Calculated properties

crystal; space group; case; theory; remark; result
F⁻ production by DEA to gas-phase WSF with WS as the neutral fragment; -; -; PBE0-D3(BJ)//ωB97X-D3(BJ); "not checked against measurements; a ground state's spin is unsure"; thermodynamic threshold (T = 0 K) 2.91 eV
single Na atom on suspended 1H-MoS2 monolayer with a 21.8° 5-7 tilt grain boundary having S-S bonds; -; -; rev-vdW-DF2 on r2SCAN+rVV10 geometries; not checked against measurements; out-of-plane migration barrier through the layer from the landing site 3.13 eV
bulk crystalline ZnF2; P42/mnm; etch reaction ZnF2(s) + H2(g) → ZnHF(g) + HF(g); RPBE//r2SCAN+rVV10; only r2SCAN+rVV10 has a lab check's verdict; overall ΔE per removed atom 1.45 eV
gaseous Ti(GeH3)Cl3; -; name: trichloro(germyl)titanium; PBE0-D3(BJ)//ωB97X-D3(BJ); not checked against measurements; "vertical ionization potential 9.48 eV; first adiabatic ionization energy (cation relaxes to a rearranged structure) 8.03 eV; vertical electron affinity 2.18 eV; EA_ad 2.76 eV; anion vertical electron detachment energy (VEDE) 3.13 eV"